r2SCAN+rVV10 run on clean Mo(110), band of the antisymmetric C-H stretch of CH3 bonded to three Mo (the lower in wavenumber of 2 such; one mode per cell) at the reacting site after the step NMe2* → NMe* + CH3* (earlier: NMe2 is adsorbed alone), lateral cell size 1.1 nm² (remark: not checked against measurements; the product may have lower forms) finished: per-cell infrared absorption intensity for light polarized normal to the surface = 0.0 km/mol
ωB97M-V/SMD//B3LYP-D4 run on splitting of the silicon–hydrogen bond of Si(OSiH3)(SiH3)2–H (a cluster mimicking the native oxide film on silicon) by HF2⁻ in water, associative pathway, 3 additional explicit waters, etchant concentration 1 mol/L (remark: this method missed its lab check) finished: contribution of the gas-phase electronic energy to Δ‡G at T = 25 °C = -44.8 kJ mol⁻¹, ΔΔG‡_solv (continuum model, 25 °C) = 48.2 kJ mol⁻¹, zero-point vibrational energy (ZPVE) contribution to the Gibbs energy of activation at 25 °C = 3.6 kJ mol⁻¹, thermal correction to ΔH‡ at 25 °C (ZPE not included) = 0.2 kJ mol⁻¹, -TΔS term in the Gibbs free energy barrier at 25 °C = 56.4 kJ mol⁻¹
DD-r2SCAN run on monoclinic HfO2 (P21/c), Sn on Hf's site next to Ta on Hf's site, net spin 1 μB at charge -2 and 2 μB at charge -3 (remark: the pair isn't bound at some charges; such barriers missed their lab check, and real ones can be far lower) finished: classical barrier for electron capture at charge state -2 (configuration-coordinate diagram) = 0.02 eV, Marcus electron-capture barrier, q = -2 = 0.02 eV
r2SCAN+rVV10 run on Ga-substituted wurtzite Zn0.67Mg0.33O (cation-site fraction 8.33%) with compensating cation vacancies (cation-site fraction 4.17%), fully relaxed Zn26Mg16Ga4O48 supercell, one special quasi-random structure finished: average AIM (Bader) charge of Zn = 1.28 e, average AIM (Bader) charge of Mg = 1.74 e, average AIM (Bader) charge of Ga = 1.92 e, average AIM (Bader) charge of O = -1.43 e
RPBE run on ordinary Al–O bond near the interface between the Al2O3 film and the As-terminated In0.5Ga0.5As(001) surface, 1.0 Å into the amorphous Al2O3 from interface 1, the upper As-terminated (001) face of In0.5Ga0.5As against Al2O3, total charge 0, reaction: Al-O + HCl → Al-Cl + H-O (remark: one path at one site in one model; the bonds that change differ from those named; an end point may not be fully relaxed; more than one step, with one saddle converged; the path dips below its start; not checked against measurements) finished: Ea,fwd = 1.11 eV
r2SCAN+rVV10 run on initially bare Ag(111), after adsorbing 3.5 N per nm², reaction 1/2 N2(g) → N(surface), 0.86 nm² cell (remark: this method missed its lab check; a rebuilt layer, which a real surface needn't reach) finished: mean differential reaction energy over the range from zero to this coverage = 2.67 eV, interval-averaged reaction energy (coverage from 1.2/nm² to the current coverage) = 2.57 eV
r2SCAN on HSE06 geometries run on C (Fd-3m), Pt on C's site, charge +1, spin 1/2, about C3v symmetry, nucleus: C with 4 C at 1.49 to 1.56 Å, 4.35 Å from the atom with the most spin, mean of 3 alike finished: Voronoi atomic spin population ρ = 0.017 electrons
optB88-vdW//rev-vdW-DF2 run on CN adlayer on the Al/Cu-terminated (001) surface of η2-CuAl (axis setting b < c < a), simulation cell of 1.23 nm² in the surface plane (remark: not checked against measurements; the surface itself rearranges; at best metastable in rev-vdW-DF2; may be far too high, as forms that rebuild the surface were set aside) finished: mean formation energy per adsorbate at 8.1 per nm², referenced to CH4(g), NH3(g) and H2(g) = 2.27 eV, mean formation energy per adsorbate at 10.6 per nm², referenced to CH4(g), NH3(g) and H2(g) = 2.63 eV
DFT (PBEsol) run on clean Au(111), band of the symmetric C-H stretch of CH3 bonded to N (2 modes per cell) at the reacting site after the step SiMe3(NMe2) → SiMe3* + NMe2*, lateral cell size 1.2 nm² (remark: not checked against measurements; the real surface's full reconstruction is left out; the product may have lower forms) finished: per-cell infrared absorption intensity for light polarized normal to the surface = 5.6 km/mol
hybrid DFT (HSE06) run on beta-Si3N4 (P6_3/m, hexagonal), Si-site Bi, charge 0, spin 1/2, about Cs symmetry, nucleus: Si with 4 N at 1.69 to 1.76 Å, 1.69 Å from the atom with the most spin, mean of 2 alike (remark: this charge is never the stable one; the isotropic part lacks core polarization) finished: ²⁹Si isotropic hyperfine coupling constant = 9.04 MHz, axial component b of the ²⁹Si hyperfine tensor (A∥ = a + 2b) = -0.94 MHz
HSE06-D3(BJ)//r2SCAN+rVV10 run on GaF3(01-12) surface at its five-coordinated site, reaction Ga(acnac)* + F* + Hacnac(g) → Ga(acnac)2* + HF(g) (acnac = 4-iminopent-2-en-2-olate) at a top Ga atom (originally bonded to 5 F), lateral cell area of 2.01 nm² (remark: not checked against measurements; a state may be metastable) finished: ΔE_rxn for the ligand-uptake step = 0.53 eV
DFT (r2SCAN) run on non-crystalline In–Ga–Zn oxide with [In]:[Ga]:[Zn] = 3:1:2, O atom (neighbours Ga at 1.85 Å (which has 3 O), Zn at 1.95 Å (4 O), In at 2.08 Å (5 O); 3.04 Å from the defect) at an O vacancy with one H 2.2 Å away (charge 0; as H on metal; the missing O was bonded to 2 In and 1 Ga; the metals nearest to the vacant site are Ga at 1.7 Å, In at 2.0 Å, In at 2.4 Å, Ga at 3.4 Å and Zn at 3.5 Å) (remark: not checked against measurements; a learned potential made the glass; this form is never the stable one in HSE06) finished: ¹⁷O a_iso = -53.9 MHz, smallest-magnitude principal value of the ¹⁷O hyperfine tensor = -44.8 MHz, principal value of A(¹⁷O) with the second-largest magnitude = -45.3 MHz, ¹⁷O hyperfine tensor eigenvalue of greatest magnitude = -71.7 MHz